DFT results

| compound | symmetry | case | theory | result |
|---|---|---|---|---|
| InB3N4 | Cm | +0.5% biaxial strain in the (001) plane | HSE | calculated band gap 1.96 eV |
| trigonal Al₂C₂V₃W | P3m1 | - | GGA-PBEsol | resistivity at 300 K 17.2 μΩ cm |